Simulation summary

ZrTi₃Si₄ (Cmc2₁), neutral vacant Zr site, 32-atom cell by PBE => density of states within about 0.4 eV of the Fermi level 0.496 states/eV per atom
hafnia (HfO₂) (P4₂/nmc), (100) surface, 10.7 Å film by PBE0@PBE => computed band gap 6.29 eV [experiment: bulk HfO2 (amorphous): band gap = 5.7 eV (electron energy loss spectroscopy)]
LiGaS2 (Pmn21), (100) surface, 5.7 Å film by LDA (remark: doubtful: it includes the strain energy of another functional's geometry) => surface energy 0.58 J/m²
Nb2W3Mo2 (R3m), neutral W vacancy (next to 4 Mo, 4 Nb and 6 W), 28-atom cell, from the pure elements by PBE (remark: doubtful: it includes the strain energy of another functional's geometry) => defect formation energy 3.18 eV
TiW (Cmmm) by PBEsol => lattice constant a 3.141 Å, lattice constant b 4.506 Å, lattice constant c 4.421 Å, density 12.30 g/cm³, mean distance to the nearest neighbour 2.711 Å, shortest distance between two atoms 2.711 Å
CaAu₂Cd (Fm3̄m) by r2SCAN => density of states within about 0.2 eV of the Fermi level 0.368 states/eV per atom, mean Fermi velocity 9.513 10⁵ m/s
HfSnO₄ (C2/m), (110) surface, 11.3 Å film by r2SCAN+rVV10 (remark: doubtful: it includes the strain energy of another functional's geometry) => surface energy 1.21 J/m²
cassiterite (stannic oxide) by PBEsol => lattice constant a 4.771 Å, lattice constant c 3.213 Å, density 6.844 g/cm³, mean distance to the nearest neighbour 2.067 Å, shortest distance between two atoms 2.067 Å [experiment: a = 4.737, c = 3.186 Å (rutile, low temperature), density = 6950 kg/m³ (tetragonal, 293 K)]